Calculated properties

When BaMoPO6 in P312 is calculated with DFT-PBEsol (remark: not the ground state), the B_0 is 115 GPa.

When Cu3Al (phase not stated) is measured, the formation enthalpy is -16.8 kcal/mol (298 K). When Cu3Al in I4/mmm is calculated with DFT-PBEsol, the E_f is -0.20 eV/atom.

We ran DFT-r2SCAN on Ca₂AgIn in Fm-3m and found that its E_f is -0.41 eV/atom.

When Sn₆SiO₈ in F-43m is calculated with MS1, the median optical transition energy E_med is 5.010 eV.